Simulation summary

Formula & Space group & Method & Remark & Formation enthalpy [eV/atom] \\
\hline
Pd2 Pt4 V1 & #12 & optPBE-vdW & doubtful: it includes the strain energy of another functional's geometry & -0.24 \\